Calculated properties

## germanium(II) sulfide (P6_3mc), isolated sheet, N = 3 layers
DFT-LDA results
cleavage energy: 0.54 J m⁻²

## TaNb2WS8 (P-6m2)
r2SCAN+SOC results
DOS near E_F (about ±0.4 eV): 0.503 states/eV per atom

## NbBr2I2 (Immm), Se on the I site (Se_I) (site 1 of 2), 1 out of 16
HISS results
calculated maximum gap around the Fermi energy: 1.798 eV
calculated energy separation between the highest filled and lowest empty states: 1.798 eV
cell spin magnetic moment: 1 Bohr magnetons
maximum atom-resolved spin moment: 0.410 Bohr magnetons

## Mg3TiNi4(110) (P4/mmm), slab thickness = 4.2 Å
HSE results
remark: doubtful: it includes the strain energy of another functional's geometry
surface formation energy: 1.33 J m⁻²

## HfCo4As2(100) (P4_2/mnm), slab thickness = 10.4 Å
PET-OMat-S (machine-learned potential) results
surface formation energy: 1.81 J m⁻²

## Pd5AgSi (P4/mmm)
HSE results
DOS near E_F (about ±0.4 eV): 0.273 states/eV per atom

## CoPbO6At (P312), neutral H interstitial (H_i), supercell size: 27 atoms
HSE results
calculated maximum gap around the Fermi energy: 1.152 eV
calculated energy separation between the highest filled and lowest empty states: 1.152 eV
cell spin magnetic moment: 1 Bohr magnetons

## CsIBr (Cm)
r2SCAN+D3(BJ)-ATM+SOC results
ΔH_f: -1.51 eV atom⁻¹

## Sc2VInN (P4/mmm), neutral N vacancy, 30-atom cell
HSE results
DOS near E_F (about ±0.4 eV): 0.332 states/eV per atom
spin polarisation of the electronic states near the Fermi level: 23.04 %
cell spin magnetic moment: 17.49 Bohr magnetons
maximum atom-resolved spin moment: 2.169 Bohr magnetons

## Hf5S6Se2Te2 (Cm)
B1WC results
calculated maximum gap around the Fermi energy: 0.699 eV
calculated energy separation between the highest filled and lowest empty states: 0.699 eV

## La2NiSn4 (Amm2)
HSE results
DOS near E_F (about ±0.2 eV): 0.374 states/eV per atom

## Zr2Ta2MoC5(010) (Imm2), slab thickness = 4.5 Å
HSE results
calculated electronic band gap: 0.00 eV

## PdSn, (110)-oriented film, ~10 Å thick, outermost Sn replaced by Si
HISS results
DOS near E_F (about ±0.2 eV): 0.257 states/eV per atom

## CdSnWO6 (P4_2nm)
GGA-PBEsol results
K_0: 176 GPa

## Sc3CoRh2Pt6 (C2/m)
r2SCAN+SOC results
DOS near E_F (about ±0.4 eV): 0.643 states/eV per atom
maximum atom-resolved spin moment: 2.044 Bohr magnetons
largest orbital moment magnitude on any atom: 0.054 Bohr magnetons

## Ni8Al (I4/mmm), (001) surface, 3.5 Å film
HSE results
remark: doubtful: the cells may be in different spin or electronic states, so their differences needn't come from the stated change
net magnetic moment μ: 0.80 μB per atom

## SrSi7P10 (P1)
r2SCAN+D3(BJ)-ATM results
calculated maximum gap around the Fermi energy: 0.997 eV
calculated energy separation between the highest filled and lowest empty states: 0.997 eV

## BaIrSnGe (P4/nmm), (100) surface, 4.2 Å film
r²SCAN results
surface formation energy: 0.76 J m⁻²

## Cu2Al3(11-20) (P-3m1), slab thickness = 8.2 Å
r2SCAN+D4 results
surface formation energy: 1.28 J m⁻²

## AgAl5(10-10) (P-3m1), slab thickness = 9.9 Å
r2SCAN+SOC results
DOS near E_F (about ±0.2 eV): 0.354 states/eV per atom

## Mg2Pd(100) (I4/mcm), slab thickness = 12.6 Å
r2SCAN+SOC results
remark: doubtful: it includes the strain energy of another functional's geometry
surface formation energy: 1.32 J m⁻²

## Mn2Ta2O7(110) (C2/m), slab thickness = 10.5 Å
HSE results
remark: not the ground state
maximum atom-resolved spin moment: 4.377 Bohr magnetons

## potassium metatantalate (Pm-3m), Y on the Ta site (Y_Ta), 1 out of 7
GGA-PBEsol results
ΔE_sub: 3.51 eV

## La2Ni3Ga2 (P2_1/m)
GGA-PBEsol results
DOS near E_F (about ±0.4 eV): 0.672 states/eV per atom